- a-SiO2 with a surface OH coverage of 4.1 per nm², reaction O-H* + HfCp(NMe2)3 → O-Hf(C5H5)(NMe2)2* + HNMe2 (HfCp(NMe2)3 = (cyclopentadienyl)tris(dimethylamido)hafnium) at a full inhibitor layer of butyl(dimethylamino)dimethylsilane (bound by SiMe2(nBu)(NMe2) + H* → SiC6H15* + C2H7N; 2.1 per nm²), less one molecule per cell,, 1.45 nm² supercell, gas pressure 10 Pa: transition-state theory on HSE06-D3(BJ)//r2SCAN+rVV10 (remark: not checked against measurements; an unconfirmed saddle; one patch of a glass that a learned potential made; the slab has a lower form; with estimated vibrations) log10(net TOF / s⁻¹) at 150 °C, without competing reactions 4.1, log10(net TOF / s⁻¹) at 250 °C, without competing reactions 4.1, log10(net TOF / s⁻¹) at 350 °C, without competing reactions 3.7
- bare TiN(100) surface, reaction Hf(MeCp)2Me(OMe) → C14H19HfO* + H* (by C-H scission, with the H going to the surface's N; Hf(MeCp)2Me(OMe) = methoxo(methyl)bis(methylcyclopentadienyl)hafnium), 1.16 nm² supercell, gas pressure 10 Pa: transition-state theory on optB88-vdW//r2SCAN+rVV10 (remark: r2SCAN+rVV10 missed its lab check on sticking probabilities; the product can fall back, so it assumes a further step that takes 1 s; with estimated vibrations) log10(net TOF / s⁻¹) at 150 °C, without competing reactions -12.8, log10(net TOF / s⁻¹) at 250 °C, without competing reactions -13.6, log10(net TOF / s⁻¹) at 350 °C, without competing reactions -14.2, log10(net TOF / s⁻¹) at 450 °C, without competing reactions -14.5